DFT results

Compound; Space group; System; Theory; Remark; Result
β-gallium oxide; C2/m; complex formed by Al replacing Ga and Zn replacing Ga, charge 0, spin 1/2, on the Ga site with 4 O at a mean 1.84 Å and the Ga site with 6 O at a mean 2.00 Å, about C1 symmetry, nucleus: Ga with 4 O at 1.83 to 1.87 Å, 3.26 Å from the atom with the most spin; DD-PBE0 on HSE06 geometries; -; "CQ(⁶⁹Ga) 19.6 MHz; local spin population from Voronoi analysis -0.002 electrons"
alpha-alumina; -; Pt replacing Al; r²SCAN with HSE06 band edges; a further charge may be stable; lowest stable charge state q -5 e
polar orthorhombic hafnium oxide; Pca21; complex formed by N replacing O and a H interstitial, charge +2, at a 3-fold site of O, C1 symmetry, local vibrational mode: the 2nd highest of 4, a bend or wag of H across its bond to N; RPBE at r²SCAN's lattice; -; harm. freq. 1334 cm^-1
gallium nitride; -; Rh replacing Ga, charge +1, spin 1/2, about C1 symmetry, nucleus: N with 3 Ga at 1.94 to 1.99 Å and 1 Rh at 1.98 Å, 1.98 Å from the atom with the most spin; hybrid DFT (HSE06); -; local p-channel spin population (PAW-sphere projection) 0.080 electrons
hexafluorobutadiene adsorbed on a free monolayer of WS2; -; coverage 0.72 per nm², intact; HSE06-D3//r²SCAN+rVV10; not checked against measurements; binding energy to the surface (negative if bound) -0.51 eV
gallium arsenide; -; complex formed by Ga on the As site and Ga on the As site, charge -2, atom: Ga with 4 Ga at 2.37 to 2.50 Å, part of the defect; r²SCAN ΔSCF; "such values missed their lab check, which had only other elements; one k-point can split like atoms by about 0.3 eV; less sure, as charge may have moved towards the hole"; "Ga 2p core-level binding energy shift from the defect-free crystal -1.66 eV; core-hole screening component of the gallium 2p XPS chemical shift vs. the defect-free crystal -0.41 eV"
amorphous In-Ga-Zn oxide (In:Ga:Zn = 1:4:1); -; "O atom (bonded to 2 Ga and 1 Zn; 3.39 Å from the defect) at interstitial H (charge +1; as a hydroxyl; nearest metals Ga at 2.5 Å, Ga at 2.5 Å, Ga at 2.8 Å, Ga at 2.8 Å and In at 3.0 Å)"; LAK on r²SCAN geometries; "such values missed their lab check; a learned potential made the glass"; ¹⁷O quadrupolar coupling constant C_Q 3.87 MHz
Cl-for-O substitution in amorphous In-Zn oxide with 1 In to every 3 Zn; -; mean over sites; HSE06 (relaxed in HSE06); "a learned potential made the glass; not checked against measurements; a lower hop is often missed; one hop doesn't show how mobile it is"; lowest Cl hopping barrier, q = +1 1.97 eV
amorphous InGaZnO4 (cooled at 270 K/ps); -; "O atom (bonded to 1 In and 3 Zn; 3.78 Å from the defect) at two interstitial H from a split H2 (charge 0; as one H on metal and a hydroxyl; the metals nearest to either H are Zn at 1.7 Å, In at 2.1 Å, Zn at 2.5 Å, Zn at 2.5 Å and In at 2.7 Å)"; LAK on r²SCAN geometries; "such values missed their lab check; a learned potential made the glass"; ¹⁷O quadrupolar coupling constant C_Q 2.42 MHz
cubic indium oxide; -; complex formed by N replacing O and N replacing O, charge +2, spin 1, about C2 symmetry; r²SCAN on HSE06 geometries; "such values missed their lab check; not corrected for spin contamination"; "spin-spin contribution to the zero-field splitting D 21068 MHz; unsigned ZFS E value (electron spin dipolar term only) 190 MHz"
polar o-phase (Pca21) Hf0.5Zr0.5O2 (011) film with 12 layers of metal ions and vacuum on both sides; -; polar axis c, Hf and Zr in alternate planes, with 3 H2O taken up on each face and 1 × (H⁺ taken off on the positive face and H⁺ added on the negative face) per 37 Å² cell; PBEsol on r²SCAN+rVV10 geometries; "not checked against measurements; some molecules are loosely bound and turn easily; sensitive to the arrangement of H"; vacuum level offset ΔE_vac (positive polar face minus negative polar face) -0.55 eV
α-cristobalite SiO2(101) at a hydroxyl coverage of 4.9 nm⁻² (one OH per silanol Si); -; "reaction O-TaCl2(OH)2* + H2O → O-TaCl(OH)3* + HCl (co-reactant's ligand exchange; following O-H* + TaCl5 → O-TaCl4* + HCl and then O-TaCl4* + H2O → O-TaCl3(OH)* + HCl and then O-TaCl3(OH)* + H2O → O-TaCl2(OH)2* + HCl; the grafted Ta is bonded to one O and one OH of the surface), 1.63 nm² cell"; RPBE//r²SCAN+rVV10; not checked against measurements; "adsorption energy E_ads of the reactant (negative = exothermic) -0.34 eV; E_rxn (non-interacting reactants to non-interacting products) 0.30 eV; energy of reaction ΔEr at the most favourable site studied (reactants and products both separated) 0.12 eV; pre-desorption reaction energy E_rxn (vs. separated reactants) 0.13 eV; energy cost of releasing the product molecule from the surface into the gas phase 0.17 eV"
amorphous phase of In-Ga-Zn-O with 1:2:1 cation stoichiometry; -; "O atom (of a hydroxyl; neighbours Ga at 1.89 Å (which has 4 O), Ga at 1.99 Å (5 O); H at 0.980 Å; 0.98 Å from the defect) at interstitial H (charge -1; as a hydroxyl; nearest metals Ga at 2.4 Å, Ga at 2.4 Å, In at 2.8 Å, Ga at 2.9 Å and Ga at 3.0 Å)"; HSE06 ΔSCF on r²SCAN geometries; "a learned potential made the glass; it may ionize in a larger cell; metals trap two of the electrons, and in HSE06 such forms are almost never as stable as charge +1; includes a lasting rearrangement of the glass; without the cell's charged background, about 0.2 eV higher per unit of positive charge"; ΔEB(O 1s) with respect to the pristine-film O average 2.15 eV
initially bare 4H-SiC(11-20), after adsorbing 11.2 HF per nm²; -; 1.07 nm² cell; rev-vdW-DF2//r²SCAN+rVV10; "a rebuilt layer, which a real surface needn't reach; r2SCAN+rVV10 missed its lab check on level shifts"; change in the vacuum level from the unmodified surface, with potentials aligned deep in the slab 0.81 eV
pristine (0001) facet of β-phase Si3N4; -; "C atom (bonded to O and Co, and to N of the surface; one of 2 alike) of intact adsorbed dicobalt hexacarbonyl tert-butylacetylene, coverage 0.67 per nm²"; HSE06 ΔSCF on r²SCAN+rVV10 geometries; "its lab check passed, but had no case like this; the surface is metastable, as it has a lower form; partly dissociated, with a bond stretched by over 18%; at best metastable, as a reacted form is lower; a bond of the surface opens; less sure, as electrons probably drifted into a level that the hole pulls down"; binding energy Eb of the carbon 1s level with respect to the vacuum level of the surface without adsorbates (calibrated to one measured line) 292.31 eV
reaction Rh(C2H4)2(acac)* → Rh(CH3C(O)CHC(CH2)O)(C2H4)2* + H* on Rh(111) precovered with 11.4 Al per nm²; -; 1.57 nm² cell, acac: acetylacetonate; optB88-vdW//rev-vdW-DF2; "the same calculation in rev-vdW-DF2 missed its lab check on clean surfaces' barriers; the layer has a lower arrangement that the search missed; the barrier may be far too high, as the path may not begin at the reactant's lowest pose; the surface itself rearranges; the search may have missed a lower arrangement of the layer; the clean surface's value is doubtful; it binds differently on the clean surface"; ΔETS relative to the clean surface (gas-phase reference for both) -0.86 eV
cubic diamond (carbon); -; substitutional Zr atom, net spin 0 μB at charge 0 and 1 μB at charge -1; DFT (r2SCAN); such barriers missed their lab check, and real ones can be far lower; electron capture barrier Eb (classical, CCD, initial charge state q = 0) 0.11 eV
bare monoclinic ZrO2(001); -; "C atom (in C2H5O; bonded to 2 H, O and C) of reacted EtOH (split into C2H5O (on Zr) and H (on O)), coverage 0.93 per nm²"; PBEsol ΔSCF on r²SCAN+rVV10 geometries; "its lab check passed, but had no case like this; the surface is metastable, as it has a lower form; other products may be lower"; binding energy Eb of the carbon 1s level with respect to the vacuum level of the surface without adsorbates (calibrated to one measured line) 291.64 eV
solid Cr(C5H5)(allyl)(CO)2; -; molecular crystal, space group P21/c, 8 formula units per primitive cell, an ordered model of a disordered crystal; PBE0-D4//rev-vdW-DF2; "the same calculation in rev-vdW-DF2 missed its lab check on differences between like compounds; melting and decomposition are ignored; this method overstates metal-organics' vapor pressures, on average over tenfold"; "base-10 logarithm of the vapor pressure in Pa at 25 °C 1.9; base-10 logarithm of the vapor pressure in Pa at 75 °C 3.8; base-10 logarithm of the vapor pressure in Pa at 125 °C 5.2; sublimation point at 1 Torr 304 K"
interstitial O in amorphous In-Ga-Zn-O with an In:Ga:Zn atomic ratio of 2:3:1; -; at a site where it rests at charge 0 as a peroxide ion, with O bonded to In at 2.11 Å, In at 2.17 Å, and O bonded to In at 2.12 Å, In at 2.12 Å, Fermi level at the conduction band minimum, against ½O2; HISS; "a learned potential made the glass; not checked against measurements, and a related check on crystals missed; one site in one model; includes a lasting rearrangement of the glass"; E^f (q = -2) -2.07 eV
bare rutile SnO2(110); -; ordered monolayer of the phosphonic acid C12H24F3O3P (R-PO(OH)2 → RPO3H* + H*, R = 12,12,12-trifluorododecyl, H* on a surface anion), 2.33 molecules per nm², 1 per cell; rev-vdW-DF2; "not checked against measurements; sensitive to the slab's thickness; protons moved, so the layer isn't quite the equation's product"; "ΔE_rxn per molecule (vs uncoated surface + gas, negative if favourable) -4.60 eV; SAM formation energy per area vs the unfunctionalized surface and gas-phase precursor (favorable when negative) -10.7 eV/nm²"
iPr-dad adsorbed on Ni/Si-terminated NiSi(010) (axes b < a < c); -; iPr-dad: 1,4-diisopropyl-1,4-diazabutadiene; RPBE//rev-vdW-DF2; "the same calculation in rev-vdW-DF2 missed its lab check; may include a sideways shift of the top layer, which this method favours"; "ΔE_ads (negative for stable adsorption) -1.27 eV; formation energy relative to CH4(g), NH3(g) and H2(g) 8.33 eV"
O dangling bond (backed by one Si) with added OH near the interface of SiO2 on Si0.75Ge0.25(001) strained to Si; -; 5.4 Å into the amorphous SiO2 from interface 1; hybrid DFT (HSE06); "one site in one model; the site was built around H, so may be tight; a lower structure may be missing; not checked against measurements"; "Eb (positive = bound) vs. free OH radical, EF = E_VBM of Si0.75Ge0.25 1.75 eV; ΔEb (positive if bound) vs. free •OH, EF = (E_VBM + E_CBM)/2 of Si0.75Ge0.25 1.30 eV; binding energy relative to the gas-phase OH radical (positive when bound), Fermi energy at the CBM of Si0.75Ge0.25 0.84 eV"
indium phosphide; -; Cr replacing In, neutral, 3 unpaired electrons; hybrid DFT (HSE06); "its small supercell probably lowers the symmetry; rough, as its electronic state depends on the k-points"; distance between Cr and its 4 nearest P neighbours 2.42 Å
amorphous Ga-Zn oxide (Ga:Zn = 2:1); -; "Ga atom (bonded to 4 O; to 5 O without the defect; 3.34 Å from the defect) at interstitial H (charge +1; as a hydroxyl; nearest metals Ga at 2.4 Å, Zn at 2.4 Å, Ga at 2.6 Å, Ga at 3.1 Å and Ga at 3.3 Å)"; HSE06 on r²SCAN geometries; "such values missed their lab check; a learned potential made the glass; the sign means little, as η is near 1"; C_Q(⁷¹Ga) -6.6 MHz
amorphous In-Ga-Zn oxide (In:Ga:Zn = 4:1:1); -; "O atom (bonded to 2 In, 1 Ga and 1 Zn; to 2 In and 1 Zn without the defect; 2.53 Å from the defect) at interstitial H (charge -1; as H on metal; nearest metals Zn at 1.6 Å, In at 1.9 Å, Ga at 2.8 Å, In at 2.9 Å and Ga at 3.0 Å)"; HSE06 on r²SCAN geometries; "such values missed their lab check; a learned potential made the glass; usually not the lowest form at this charge; includes a lasting rearrangement of the glass"; ¹⁷O quadrupolar coupling constant C_Q -1.97 MHz
substitutional Ru_Sc at the coincidence boundary between Al3Sc (111) and N-terminated wz-AlN (000-1); -; one solute atom per 1.16 nm², matched at 4:13 surface cells, rotated by 13.9°, AlN strained by 3.2% and 3.2%; DFT (PBEsol); "the same calculation in r2SCAN missed its lab check; an idealized interface, with no sites tried inside the AlN; the fracture surfaces are metastable; the conductor would break within itself first"; Rice-Wang strengthening energy per solute atom (positive = strengthening, negative = embrittling), solute remaining on the Al3Sc surface -0.40 eV
tungsten; Im-3m; fluorine atoms randomly occupying tungsten lattice sites, 12.0 per 100 lattice sites, atoms at rest, averaged over directions; LDA + Kubo-Greenwood on PBEsol geometries; "spin-orbit coupling, which is left out, would probably raise it; the lattice partly rebuilt itself on relaxing"; "ρ0 106 uOhm cm; ratio of residual resistivity ρ0 to defect content 8.8 μΩ cm per % of sites"
oxidation of the Si-H bond of SiH-H on an edge of an H-saturated ten-atom Si cage, a cluster model of the (100) silicon face, by H2O2 in aqueous NH3; -; 3 further explicit waters, etchant at 1 mol/L, its parts already together, multistep oxidation; ωB97M-V/SMD//B3LYP-D4; "this method missed its lab check; the change with temperature is unreliable; probably too high, as this functional overestimates saddles with a long O-O bond"; "overall free-energy barrier ΔG‡ (80 °C, largest climb from the reactants or any earlier minimum) 119.7 kJ mol⁻¹; base-10 logarithm of the per-bond Eyring rate in s⁻¹ at 80 °C and a pre-associated etchant concentration of 1 mol L⁻¹ -4.8"
carbon substituting for oxygen together with added hydrogen near the amorphous Al2O3/amorphous InGaZnO4 interface; -; 2.8 Å into the amorphous InGaZnO4 from interface 1; TASK; "one site in one model; a metastable level in HSE06; the glass itself may hold the carrier; the passivant doesn't stay bonded at the defect; includes a wider rearrangement of the stack; an unsure charge correction; its depth differs with its charge; the same calculation in HSE06 missed its lab check"; "(+7/+5) charge transition level above the VBM of amorphous InGaZnO4 1.89 eV; (+5/+4) charge transition level above the VBM of amorphous InGaZnO4 1.79 eV"
zircon (ZrSiO4); -; complex formed by Y replacing Zr and a H interstitial, charge -1, spin 1/2, about C1 symmetry, nucleus: O with 1 H at 0.98 Å, 1 Si at 1.68 Å, 1 Zr at 2.33 Å and 1 Y at 2.50 Å, 2.33 Å from the atom with the most spin; hybrid DFT (HSE06); this charge is never the stable one; "¹⁷O principal hyperfine coupling constant (smallest in magnitude) 4.08 MHz; ¹⁷O principal hyperfine coupling constant (middle by magnitude) 6.62 MHz; ¹⁷O HFC principal value Aii (greatest in magnitude) 6.83 MHz; core-polarization contribution to the ¹⁷O isotropic hyperfine coupling constant -0.08 MHz"
excess helium atom in a-Ti35Si22N43; -; in one cell, at the most stable site, with nearby atoms N 2.35, Ti 2.42, N 2.45, N 2.46, Si 2.57, N 2.61, Ti 3.02, Ti 3.07 Å away, without zero-point energy; RPBE on rescaled r²SCAN geometries; "not checked against measurements; the glass itself settled at a site, which makes this unsure; a most stable site has a host atom moved to another place, and a lower one may have been missed; a learned potential made the glass"; solution energy at the most stable site per atom, relative to He gas 0.71 eV